{"compound": "PbHg2SeS2", "space_group": "C2, No. 5", "method": "HSE06+D3", "magnetization M [μ_B/atom]": 0.00}
{"compound": "Tl4Sn3Se5", "space_group": "P-3m1, No. 164", "method": "r2SCAN+rVV10", "magnetization M [μ_B/atom]": 0.00}
{"compound": "Lu2(CN2)Cl4", "space_group": "C2/m, No. 12", "method": "r2SCAN+D4", "magnetization M [μ_B/atom]": 0.00}
{"compound": "RbBi2F7", "space_group": "Cmm2, No. 35", "method": "GGA-PBE", "magnetization M [μ_B/atom]": 0.00}
{"compound": "PtZn2", "space_group": "P4/mmm", "method": "r²SCAN", "magnetization M [μ_B/atom]": 0.00}
{"compound": "TiSnO4", "space_group": "Cmmm, No. 65", "method": "r²SCAN", "magnetization M [μ_B/atom]": 0.00}
{"compound": "Al2SnAs2", "space_group": "Pnma, No. 62", "method": "HSE06+D3", "magnetization M [μ_B/atom]": 0.00}
{"compound": "Ca3B2N4", "space_group": "Pm-3m, No. 221", "method": "r²SCAN", "magnetization M [μ_B/atom]": 0.00}